Relaxed structures from a DFT study of Ni on B's site at the perfect screw dislocation in BN (F-43m)

They can include metastable forms and reference structures, such as a clean host or a free molecule. Learned potentials proposed many of the starting structures, and made any amorphous part.

The defect in the dipole's cell (B287N288Ni, net moment 1 μB), relaxed in r2SCAN:
576
Lattice="13.5706 -12.5353 1.2763 13.1723 12.5353 -1.2763 0 0 10.2107" pbc="T T T"
N 7.888 5.987 -0.596
B 9.378 6.493 -0.472
N 10.878 3.886 -0.351
N 16.78 6.046 -0.365
B 18.262 6.566 -0.44
N 9.381 8.042 -0.448
N 15.313 3.941 -0.281
B 12.353 4.421 -0.311
B 16.778 4.493 -0.344
N 12.346 5.986 -0.335
B 13.819 6.524 -0.313
N 13.813 8.089 -0.287
B 10.856 8.574 -0.337
B 15.282 8.628 -0.282
N 10.853 10.133 -0.251
N 13.868 1.826 -0.158
B 15.325 2.372 -0.202
N 15.264 10.194 -0.202
B 12.309 10.68 -0.171
N 12.467 -0.291 0.033
N 16.735 -0.29 0.041
B 9.505 0.193 0.01
B 25.109 0.228 0.008
B 2.742 0.288 0.022
B 13.905 0.254 -0.016
Ni 18.448 0.376 0.141
B 16.908 -1.802 0.203
N 8.15 -0.386 0.244
B 7.048 0.387 0.245
N 2.707 1.853 0.167
N 11.045 -2.401 0.253
B 4.159 2.399 0.252
N 4.16 3.952 0.343
B 19.957 -3.908 0.527
N 19.978 -2.356 0.511
B 8.084 -1.858 0.479
N 7.129 1.863 0.51
B 22.017 2.325 0.469
N 22.007 3.889 0.503
B 5.639 4.474 0.463
B 7.135 6.525 0.615
B 6.575 -3.895 0.761
N 6.572 -2.334 0.811
B 21.471 -1.895 0.794
N 20.474 1.841 0.764
B 8.65 2.328 0.797
N 8.641 3.89 0.769
B 19.006 4.492 0.807
N 10.123 5.968 0.849
N 19.012 6.039 0.788
N 5.087 -4.412 0.859
N 17.52 3.987 0.932
B 10.13 4.408 0.869
B 11.602 6.499 0.922
B 16.036 6.554 0.937
N 21.573 -0.408 0.974
B 17.519 2.43 0.978
N 13.1 3.908 0.996
B 14.569 4.449 0.987
N 14.563 6.014 0.962
N 11.598 8.06 0.95
N 16.03 8.116 0.961
B 13.068 8.6 1.002
B 3.551 -1.803 1.081
B 20.424 0.341 1.089
N 11.658 1.798 1.08
N 16.073 1.857 1.094
B 13.117 2.34 1.078
N 13.054 10.165 1.083
B 14.51 10.709 1.119
N 25.854 -0.288 1.244
N 10.287 -0.32 1.343
N 14.643 -0.266 1.318
N 3.496 -0.232 1.252
B 11.712 0.223 1.268
B 22.908 0.196 1.254
B 0.549 0.258 1.292
B 4.922 0.325 1.333
B 16.082 0.272 1.254
B 14.701 -1.836 1.439
N 11.865 -10.735 1.468
B 13.322 -10.192 1.47
N 13.246 -2.378 1.474
B 10.297 -1.88 1.526
N 4.905 1.879 1.526
N 13.301 -8.628 1.552
B 14.771 -8.089 1.56
N 14.764 -6.528 1.589
B 11.799 -6.035 1.631
B 16.239 -5.991 1.616
N 11.794 -4.477 1.605
N 16.232 -4.433 1.596
B 13.263 -3.94 1.552
B 17.711 -3.899 1.641
N 17.707 -2.342 1.578
N 19.258 -0.361 1.62
N 22.797 1.772 1.587
B 10.326 -8.125 1.682
N 10.319 -6.565 1.704
N 8.835 -2.419 1.7
B 19.23 -1.868 1.694
B 6.366 2.409 1.711
N 19.214 -6.513 1.765
B 8.829 -3.949 1.771
N 6.389 3.942 1.788
B 7.33 -5.994 1.943
N 20.711 -4.461 1.893
B 21.25 4.436 1.867
N 7.33 -4.441 1.953
N 19.754 3.943 2.031
B 7.887 4.433 1.959
N 7.888 5.985 1.959
B 22.205 -3.965 2.065
N 22.216 -2.429 2.136
B 19.728 2.402 2.104
B 9.378 6.494 2.082
B 18.261 6.562 2.114
N 9.379 8.045 2.107
B 4.335 -3.891 2.196
B 5.787 -1.792 2.247
N 9.426 1.777 2.23
N 10.878 3.886 2.202
B 12.353 4.42 2.242
B 16.779 4.483 2.216
N 12.346 5.985 2.218
N 16.779 6.041 2.191
B 13.819 6.523 2.24
B 10.854 8.576 2.217
N 4.317 -2.322 2.277
B 23.675 -1.885 2.305
N 18.281 1.857 2.272
B 10.895 2.315 2.282
N 15.313 3.936 2.273
N 13.812 8.088 2.266
B 15.282 8.627 2.271
N 10.849 10.135 2.303
N 13.87 1.825 2.396
B 15.327 2.368 2.352
N 15.264 10.193 2.351
B 12.305 10.68 2.383
N 1.3 -0.259 2.528
N 23.668 -0.322 2.481
N 5.696 -0.205 2.533
B 13.902 0.253 2.543
N 12.465 -0.292 2.589
N 16.869 -0.251 2.595
B 9.504 0.192 2.564
B 25.095 0.227 2.561
B 2.741 0.287 2.575
B 18.303 0.279 2.569
N 14.075 -10.709 2.706
B 15.529 -10.166 2.743
B 12.498 -1.859 2.726
N 2.707 1.853 2.72
B 11.096 -10.217 2.818
N 15.516 -8.604 2.826
N 14.011 -4.454 2.84
B 15.482 -3.916 2.836
N 11.044 -2.402 2.806
N 15.463 -2.353 2.761
B 16.927 -1.82 2.758
N 8.15 -0.387 2.797
B 7.048 0.387 2.798
B 4.159 2.398 2.805
N 11.075 -8.65 2.9
B 12.552 -8.113 2.86
B 16.985 -8.066 2.884
N 12.544 -6.552 2.886
N 16.984 -6.511 2.915
B 14.018 -6.015 2.864
B 11.049 -3.958 2.892
N 4.16 3.951 2.896
B 9.572 -6.036 3.026
B 18.465 -5.987 2.995
N 9.573 -4.487 3.004
N 18.464 -4.434 2.982
B 8.083 -1.86 3.031
B 22.012 2.33 3.03
B 5.639 4.472 3.017
N 8.081 -6.542 3.149
B 19.958 -3.934 3.099
N 19.964 -2.39 3.073
N 7.129 1.862 3.063
N 22.007 3.89 3.056
B 7.136 6.521 3.171
B 6.575 -3.897 3.314
N 20.493 1.857 3.313
B 8.65 2.328 3.35
N 8.641 3.889 3.322
N 19.01 6.029 3.338
N 5.086 -4.414 3.412
N 6.572 -2.335 3.364
B 21.46 -1.882 3.36
B 10.13 4.408 3.421
B 19.004 4.476 3.357
N 10.123 5.969 3.402
N 13.099 3.908 3.549
N 17.528 3.952 3.472
B 14.568 4.447 3.54
N 14.563 6.012 3.514
B 11.602 6.499 3.474
B 16.036 6.552 3.488
N 11.598 8.061 3.502
N 16.03 8.115 3.513
B 3.551 -1.803 3.633
N 21.523 -0.394 3.563
B 20.401 0.379 3.586
N 11.658 1.797 3.633
B 13.117 2.34 3.631
B 17.522 2.392 3.559
B 13.067 8.6 3.554
N 13.053 10.165 3.634
N 16.074 1.849 3.652
B 14.509 10.709 3.67
N 25.846 -0.288 3.797
N 3.496 -0.232 3.805
B 11.712 0.223 3.821
B 22.877 0.196 3.814
B 0.545 0.258 3.844
B 16.106 0.278 3.812
N 10.286 -0.321 3.897
N 14.664 -0.265 3.858
N 19.069 -0.22 3.928
B 4.921 0.324 3.885
N 11.859 -10.737 4.02
B 13.319 -10.193 4.023
N 13.25 -2.376 4.026
B 14.706 -1.833 3.99
N 13.3 -8.629 4.105
B 14.77 -8.089 4.113
N 14.763 -6.528 4.141
N 16.232 -4.432 4.149
B 13.265 -3.938 4.104
N 17.693 -2.337 4.123
B 10.296 -1.881 4.079
N 22.796 1.775 4.143
N 4.905 1.879 4.079
B 10.325 -8.125 4.234
B 11.799 -6.035 4.183
B 16.238 -5.992 4.168
N 11.795 -4.477 4.157
B 17.71 -3.905 4.195
B 19.166 -1.818 4.176
N 10.318 -6.566 4.256
N 19.215 -6.516 4.32
B 8.828 -3.952 4.323
N 8.835 -2.421 4.253
B 6.366 2.408 4.265
N 6.389 3.942 4.341
N 20.71 -4.464 4.447
B 21.251 4.44 4.42
B 7.327 -6 4.495
N 7.329 -4.444 4.504
B 7.888 4.432 4.512
N 7.888 5.985 4.511
B 22.204 -3.962 4.62
N 19.756 3.947 4.585
B 9.379 6.494 4.634
B 4.335 -3.892 4.748
N 22.21 -2.422 4.692
B 19.726 2.412 4.659
N 16.781 6.034 4.738
B 18.262 6.559 4.663
N 9.38 8.046 4.657
N 4.317 -2.323 4.83
B 5.787 -1.793 4.799
N 9.426 1.776 4.782
N 18.269 1.883 4.841
B 10.895 2.315 4.835
N 10.877 3.885 4.754
N 15.314 3.934 4.824
B 12.352 4.42 4.794
B 16.782 4.473 4.764
N 12.346 5.985 4.77
B 13.819 6.524 4.792
N 13.813 8.088 4.818
B 10.855 8.576 4.768
B 15.282 8.628 4.822
B 23.671 -1.881 4.86
N 13.871 1.824 4.948
B 15.325 2.367 4.909
N 10.85 10.136 4.854
N 15.264 10.194 4.902
B 12.306 10.681 4.934
N 23.654 -0.319 5.038
N 1.299 -0.258 5.079
N 12.471 -0.291 5.138
N 5.696 -0.205 5.085
N 16.857 -0.236 5.141
B 9.504 0.192 5.116
B 25.088 0.228 5.114
B 2.74 0.287 5.127
B 13.912 0.254 5.092
B 18.28 0.32 5.076
N 14.073 -10.71 5.258
B 15.528 -10.166 5.295
N 15.462 -2.349 5.312
B 12.5 -1.857 5.277
B 16.918 -1.809 5.31
N 8.15 -0.387 5.349
N 2.706 1.853 5.272
B 11.094 -10.217 5.371
N 15.516 -8.603 5.379
B 12.551 -8.113 5.413
B 16.985 -8.065 5.436
N 12.544 -6.552 5.439
B 14.019 -6.014 5.417
N 14.012 -4.452 5.393
B 11.05 -3.957 5.444
B 15.482 -3.914 5.39
N 11.045 -2.402 5.358
B 7.047 0.386 5.35
B 4.159 2.399 5.358
N 4.16 3.952 5.449
N 11.075 -8.649 5.452
N 16.984 -6.508 5.468
B 18.466 -5.986 5.547
N 18.463 -4.426 5.532
B 9.572 -6.034 5.578
N 9.573 -4.486 5.557
B 19.951 -3.916 5.637
N 19.949 -2.348 5.59
B 8.083 -1.86 5.584
N 7.13 1.862 5.615
B 22.017 2.334 5.58
N 22.01 3.894 5.608
B 5.639 4.473 5.569
N 8.081 -6.541 5.702
B 7.135 6.526 5.719
B 6.574 -3.898 5.866
N 6.572 -2.336 5.916
B 21.453 -1.87 5.916
N 20.5 1.865 5.852
B 8.65 2.328 5.902
N 8.641 3.889 5.874
B 19.004 4.484 5.91
N 19.011 6.034 5.89
N 5.086 -4.416 5.963
N 17.526 3.965 6.024
B 10.13 4.407 5.974
N 10.124 5.968 5.953
B 11.603 6.499 6.026
B 16.035 6.555 6.037
B 20.397 0.396 6.126
B 17.524 2.408 6.115
N 13.099 3.908 6.1
B 14.568 4.448 6.092
N 14.562 6.014 6.065
N 11.599 8.061 6.054
N 16.03 8.117 6.063
B 13.068 8.6 6.106
B 3.551 -1.803 6.185
N 21.515 -0.384 6.164
N 11.657 1.797 6.184
N 16.072 1.856 6.207
B 13.116 2.339 6.184
N 13.055 10.165 6.186
B 14.511 10.71 6.222
N 25.846 -0.287 6.348
N 10.287 -0.321 6.448
N 14.664 -0.261 6.41
N 3.496 -0.231 6.356
N 19.053 -0.197 6.379
B 11.713 0.223 6.372
B 22.88 0.203 6.378
B 0.546 0.259 6.395
B 4.922 0.325 6.437
B 16.105 0.286 6.369
B 14.706 -1.829 6.544
N 11.858 -10.736 6.573
B 13.318 -10.193 6.575
N 13.25 -2.374 6.578
B 10.297 -1.88 6.631
N 4.906 1.879 6.631
N 13.3 -8.628 6.657
B 14.77 -8.088 6.665
N 14.764 -6.527 6.694
B 11.799 -6.034 6.736
B 16.239 -5.99 6.721
N 11.795 -4.475 6.71
N 16.233 -4.428 6.701
B 13.265 -3.937 6.657
B 17.71 -3.898 6.747
N 17.69 -2.327 6.667
B 19.151 -1.794 6.688
N 22.799 1.78 6.697
B 10.326 -8.122 6.787
N 10.319 -6.564 6.809
N 8.835 -2.42 6.805
B 6.366 2.409 6.817
N 19.215 -6.512 6.871
B 8.828 -3.95 6.875
N 6.389 3.943 6.893
B 7.328 -5.997 7.047
N 20.709 -4.456 6.991
B 21.255 4.445 6.973
N 7.33 -4.442 7.057
N 19.759 3.957 7.135
B 7.887 4.434 7.064
N 7.888 5.988 7.062
B 22.205 -3.961 7.169
N 22.215 -2.423 7.242
B 19.73 2.423 7.208
B 9.379 6.493 7.185
B 18.262 6.567 7.215
N 9.382 8.042 7.207
B 4.335 -3.891 7.299
N 9.426 1.777 7.335
N 10.878 3.886 7.306
B 12.353 4.42 7.347
B 16.777 4.498 7.309
N 12.346 5.986 7.322
N 16.778 6.05 7.285
B 13.819 6.524 7.344
B 10.857 8.575 7.32
N 4.317 -2.322 7.381
B 23.677 -1.881 7.41
B 5.787 -1.792 7.351
N 18.274 1.901 7.38
B 10.895 2.315 7.387
N 15.311 3.941 7.375
N 13.813 8.089 7.37
B 15.282 8.628 7.375
N 10.855 10.135 7.404
N 13.867 1.826 7.499
B 15.323 2.37 7.464
N 15.265 10.194 7.455
B 12.31 10.68 7.485
N 1.301 -0.258 7.63
N 23.666 -0.317 7.591
N 5.696 -0.204 7.637
B 13.907 0.254 7.644
B 18.292 0.334 7.599
N 12.467 -0.291 7.689
N 16.864 -0.229 7.69
B 9.505 0.193 7.668
B 25.096 0.23 7.666
B 2.742 0.288 7.679
N 14.073 -10.709 7.81
B 15.529 -10.165 7.848
B 12.498 -1.857 7.829
N 2.707 1.854 7.825
B 11.096 -10.215 7.924
N 15.516 -8.603 7.931
N 14.012 -4.451 7.946
B 15.484 -3.911 7.943
N 11.045 -2.401 7.911
N 15.462 -2.345 7.864
B 16.92 -1.797 7.862
N 8.151 -0.386 7.902
B 7.048 0.387 7.902
B 4.159 2.399 7.91
N 11.077 -8.647 8.005
B 12.552 -8.112 7.965
B 16.986 -8.064 7.989
N 12.545 -6.55 7.991
N 16.985 -6.507 8.02
B 14.02 -6.012 7.969
B 11.05 -3.956 7.996
N 4.16 3.953 8.001
B 9.574 -6.032 8.131
B 18.466 -5.982 8.099
N 9.574 -4.484 8.109
N 18.464 -4.421 8.082
N 19.964 -2.361 8.14
B 8.084 -1.859 8.136
B 22.023 2.34 8.13
B 5.639 4.474 8.121
B 19.955 -3.913 8.186
N 7.129 1.863 8.168
N 22.016 3.901 8.16
N 8.083 -6.536 8.255
B 7.135 6.527 8.272
B 6.575 -3.895 8.418
N 20.518 1.873 8.39
N 8.641 3.89 8.426
N 19.013 6.045 8.442
N 5.087 -4.411 8.515
N 6.572 -2.334 8.468
B 21.466 -1.88 8.468
B 8.65 2.328 8.454
B 10.13 4.408 8.526
B 19.006 4.5 8.457
N 10.124 5.968 8.506
B 20.442 0.389 8.617
B 17.514 2.465 8.639
N 17.515 4.008 8.554
B 14.568 4.45 8.644
N 14.563 6.015 8.619
B 11.603 6.499 8.579
B 16.035 6.557 8.591
N 11.599 8.06 8.607
N 16.03 8.118 8.618
B 3.551 -1.803 8.738
N 21.562 -0.394 8.74
N 11.657 1.798 8.737
B 13.116 2.34 8.736
N 13.099 3.909 8.654
B 13.068 8.6 8.659
N 13.055 10.165 8.739
N 19.154 -0.227 8.768
N 16.07 1.865 8.756
B 14.511 10.709 8.776
N 25.855 -0.287 8.898
N 3.497 -0.231 8.909
B 11.712 0.224 8.924
B 22.909 0.201 8.939
B 0.55 0.259 8.947
B 16.106 0.279 8.93
N 10.287 -0.32 9.001
N 14.649 -0.26 8.954
B 4.922 0.325 8.99
N 11.861 -10.735 9.126
B 13.32 -10.192 9.128
N 13.247 -2.376 9.13
B 14.701 -1.831 9.096
N 13.301 -8.627 9.21
B 14.771 -8.088 9.218
N 14.765 -6.526 9.246
B 13.264 -3.938 9.21
N 17.693 -2.313 9.213
B 10.297 -1.879 9.183
B 19.149 -1.761 9.206
N 4.906 1.88 9.184
B 10.328 -8.119 9.339
B 11.8 -6.033 9.288
B 16.24 -5.988 9.273
N 11.795 -4.475 9.262
N 16.235 -4.426 9.253
B 17.714 -3.889 9.298
N 22.803 1.78 9.251
N 10.321 -6.561 9.361
N 19.215 -6.511 9.423
B 8.829 -3.948 9.428
N 8.836 -2.418 9.358
B 6.366 2.409 9.369
N 6.389 3.943 9.445
N 20.711 -4.457 9.544
B 21.26 4.456 9.524
B 7.331 -5.99 9.6
N 7.331 -4.438 9.61
B 7.887 4.434 9.616
B 22.209 -3.968 9.72
B 19.723 2.455 9.745
N 19.779 3.983 9.683
N 22.225 -2.439 9.789
B 4.336 -3.89 9.853
N 4.317 -2.321 9.935
B 5.787 -1.791 9.905
N 9.426 1.777 9.887
N 18.258 2.103 9.859
B 10.894 2.315 9.94
B 23.685 -1.887 9.961
N 23.692 -0.319 10.14
N 1.301 -0.258 10.184
N 5.696 -0.204 10.19
N 14.075 -10.708 10.363
B 15.53 -10.165 10.4
N 15.451 -2.368 10.421
B 12.498 -1.858 10.383
B 11.099 -10.213 10.478
N 15.517 -8.602 10.484
B 12.553 -8.112 10.518
B 16.986 -8.064 10.541
N 12.544 -6.552 10.544
B 14.018 -6.015 10.522
N 14.008 -4.457 10.498
B 11.05 -3.956 10.549
B 15.478 -3.919 10.496
N 11.078 -8.647 10.558
N 16.985 -6.507 10.572
N 18.466 -4.421 10.633
B 9.575 -6.029 10.684
B 18.466 -5.981 10.651
N 9.575 -4.482 10.662
N 8.089 -6.529 10.807
